Q: What does r2SCAN-D4//rev-vdW-DF2 give for solid Mg(thd)2(tmeda) (type: molecular crystal, space group: P21/c, Z (primitive): 4, model: ordered (actual crystal disordered)) (remark: the same calculation in rev-vdW-DF2 missed its lab check on differences between like compounds)?
A: The E_sub (no ZPE or thermal corrections) is 119.6 kJ mol⁻¹, the ΔH_sub(298 K) estimated as ΔE_static − 2RT is 114.7 kJ mol⁻¹ and the D4 dispersion contribution to the static sublimation energy is 91.3 kJ mol⁻¹.

Q: What does rev-vdW-DF2 give for solid Hf(C15H27NSi)(C5H5)(Me) (C15H27NSi has SMILES Cc1c(C)c(C)[c-]([Si](C)(C)[N-]C(C)(C)C)c1C) (molecular crystal, space group Pna21, 4 formula units per primitive cell, hypothetical packing copied from the Zr analogue, an ordered model of a disordered crystal) (remark: this method missed its lab check on differences between like compounds; this functional's sublimation energies depend on the pseudopotentials)?
A: The E_sub (no ZPE or thermal corrections) is 127.6 kJ mol⁻¹, the ΔH_sub(298 K) estimated as ΔE_static − 2RT is 122.7 kJ mol⁻¹, the crystal dissociation energy into unrelaxed monomers is 131.6 kJ mol⁻¹ and the intramolecular energy change on going from the crystal conformation to the relaxed gas-phase conformation is -3.9 kJ mol⁻¹.

Q: What does PBE0-D4//rev-vdW-DF2 give for solid Zr(C17H33N2Si2)(Me) (C17H33N2Si2 has SMILES CC(C)(C)[N-][Si](C)(C)c1cc[c-]([Si](C)(C)[N-]C(C)(C)C)c1) (molecular crystal, SG P21/c, 4 f.u./primitive cell) (remark: the same calculation in rev-vdW-DF2 missed its lab check on differences between like compounds)?
A: The E_sub (no ZPE or thermal corrections) is 103.6 kJ mol⁻¹, the ΔH_sub(298 K) estimated as ΔE_static − 2RT is 98.6 kJ mol⁻¹ and the D4 dispersion contribution to the static sublimation energy is 122.2 kJ mol⁻¹.

Q: What does r2SCAN+rVV10//rev-vdW-DF2 give for solid Ni(C14H23)2 (C14H23 has SMILES CC(C)c1cc(C(C)C)c(C(C)C)[cH-]1) (molecular crystal, space group P1̄, Z = 1 in the primitive cell) (remark: the same calculation in rev-vdW-DF2 missed its lab check on differences between like compounds)?
A: The E_sub (no ZPE or thermal corrections) is 151.9 kJ mol⁻¹ and the molar enthalpy of sublimation at T = 298 K is 148.9 kJ mol⁻¹.